At the MACE-MPA-0 (machine-learned potential) level, Ta3Nb3CN5 (Cm) (-1.6% equibiaxial strain in (001)) shows a strain energy per atom of 11.14 meV per atom and an average in-plane stress (tensile positive) of -10.54 GPa.
According to Stillinger-Weber (force field), a two-dimensional crystal of WMoTe4 (remark: without LO-TO splitting) has a top zone-centre optical mode of 315 cm⁻¹.
According to DFT-PBEsol, La2Cl3Br3 (P-6) (remark: doubtful) has a CBM effective mass of 3.48 m₀.
According to SevenNet-0 (machine-learned potential), CoCuZn4Hg4 (Cmm2) (-3.6% uniaxial strain along [100]) has a volume per atom of 20.7 Å^3/atom.
At the MACE-MPA-0 (machine-learned potential) level, Tl2Li2SnS4 (Ibam) shows a VRH shear modulus G of 10.28 GPa, a Young's modulus (Voigt–Reuss–Hill average) of 26.68 GPa, an isotropic Poisson ratio (VRH) of 0.297, an aggregate compressional wave velocity V_P of 2.699 km/s, a polycrystalline transverse sound velocity of 1.450 km/s and a Debye temperature from elastic constants of 164.3 K.
At the DFT-PBEsol level, MoWO5 (Cmmm) shows a mean density of states in a window of roughly ±0.4 eV centred on E_F of 0.358 states/eV per atom and a total energy with respect to the I4mm-ordered phase of -2.492 meV per atom.
At the HSEsol level, a sheet of MoSeTe (remark: doubtful) shows an EA of 3.29 eV.
At the rev-vdW-DF2 level, Sn6SSe5 (Amm2) (-3% equibiaxial strain in (001)) shows an a of 12.37 angstrom, a length of lattice vector b of 4.104 angstrom, a c of 11.88 angstrom, a ρ_calc of 6.271 g/cm^3, a mean nearest-neighbour (NN) spacing of 2.749 angstrom and a smallest first-neighbour distance of tin of 2.638 angstrom.
According to MACE-MPA-0 (machine-learned potential), Ru2CoNi2Si10 (R3m) (remark: without LO-TO splitting) has a top zone-centre optical mode of 354 cm⁻¹.
According to DFT-PBE, CoHfO3 (R3c) (same cell size and shape as MnHfO3) has a net magnetic moment μ of 0.00 μB/atom.
According to PET-OMAD-S (machine-learned potential), Ta4WTi2C7 (Cm) (-2.4% equibiaxial strain in (001)) has a strain energy per atom of 20.01 meV per atom and an average in-plane stress (tensile positive) of -13.13 GPa.
At the SevenNet-l3i5 (machine-learned potential) level, δ-Al3Ni2 (+0.8% [0001] uniaxial strain) shows a strain energy per atom of 0.574 meV per atom and a uniaxial tensile stress (negative in compression) of 1.659 GPa.
According to DFT-r2SCAN, CaIrO3-type NaMgF3 (relaxed from Cmcm) has a polycrystalline transverse sound velocity of 3.480 km/s and a Debye temperature from elastic constants of 520.1 K.
At the DFT (LDA) level, dhcp Al (at a pressure of 6 GPa) shows a min. optical phonon freq. at Γ (imag. as negative) of 100.3 cm⁻¹.
According to HSE06@PBE, W2S3Se (P3m1) has a computed lowest direct bandgap of 2.011 eV.
At the DFT-r2SCAN level, La2MgIn9 (P-3m1) ((0001) biaxial strain, ε_∥ = +3%, ε_⊥ = 0) shows a mean density of states in a window of roughly ±0.4 eV centred on E_F of 0.511 states/eV per atom, a strain energy per atom of 17.57 meV per atom and an average in-plane stress (tensile positive) of 3.202 GPa.
At the PET-OMAD-S (machine-learned potential) level, GaN (+2% [0001] uniaxial strain, lateral dimensions fixed) shows a strain energy per atom of 5.072 meV per atom and a uniaxial tensile stress (negative in compression) of 6.984 GPa.
According to DFT-PBE, Si5GeSb8 (Cc) has a volume per atom of 30.7 Å^3/atom.
At the DFT-PBEsol level, InBP2 (P-4m2) shows a volume per atom of 17.5 Å^3/atom.
At the PBE+D3 level, In4Ga3Sb7 (R3m) (remark: doubtful: it includes the strain energy of another functional's geometry) shows an E_form of -0.13 eV atom⁻¹.
In the lab, Rb2Se (Fm-3m) shows a melting point of 733 °C (antifluorite). At the DFT-PBEsol level, antifluorite Rb2Se (Fm-3m) shows a melting point of 924.1 K.
At the DFT-PBE level, Hf3TiO8 (P4/mmm) (at 20 GPa) shows an a of 3.481 angstrom, a c of 9.850 angstrom, a ρ_calc of 9.897 g/cm^3, a mean nearest-neighbour (NN) spacing of 2.124 angstrom, a smallest first-neighbour distance of titanium of 2.096 angstrom and a distance from Ti to its farthest first-shell neighbor of 2.096 angstrom.
According to DFT-r2SCAN, K4AgAuBi2 (C2/m) (+0.5% equibiaxial strain in (100)) has a volume per atom of 35.6 Å^3/atom.
According to PET-MAD-S 1.6 (machine-learned potential), Ta3TiC4 (Pmmm) (+3% [010] uniaxial strain, lateral dimensions fixed) has a strain energy per atom of 16.17 meV per atom and a uniaxial tensile stress (negative in compression) of 15.23 GPa.
According to DFT-PBEsol, Na2Br3 (R-3c) has an a of 7.934 angstrom, a c of 15.35 angstrom, a ρ_calc of 3.400 g/cm^3 and a mean nearest-neighbour (NN) spacing of 2.927 angstrom.
Measurements on ScB2 (P6/mmm) find a formation enthalpy of -307 kJ/mol (AlB2 type, solution calorimetry). At the DFT-r2SCAN level, AlB2-type ScB2 (P6/mmm) shows an E_form of -0.90 eV atom⁻¹.
According to DFT-PBEsol, VTaNb2N4 (P4/mmm) has a net magnetic moment μ of 0.10 μB/atom.
According to DFT-PBEsol, defect chalcopyrite HgGa2Se4 (I-4) (-1% biaxial strain in the (001) plane) has a volume per atom of 25.2 Å^3/atom.
According to MACE-MPA-0 (machine-learned potential), HfTiN (Cmmm) (+1.2% [010] uniaxial strain) has a strain energy per atom of 1.620 meV per atom and a uniaxial tensile stress (negative in compression) of 3.063 GPa.
In the lab, unstrained AlP (zincblende, F-43m) shows a static permittivity of 9.8. According to DFT-PBEsol, AlP (P63mc) (same cell size and shape as AlAs) has a static dielectric constant ε_0 of 11.5.
At the revTPSS level, In3GaO6 (R3) (+1% equibiaxial strain in (0001)) shows a computed electronic band gap of 1.05 eV.
Experimentally, SiO2 (amorphous) at ambient pressure has an electronic permittivity of 2.25. According to DFT-PBEsol, rutile-type SiO2 (at a pressure of 2 GPa) has a min. optical phonon freq. at Γ (imag. as negative) of 214.0 cm⁻¹ and an average electronic part of the relative permittivity of 3.457.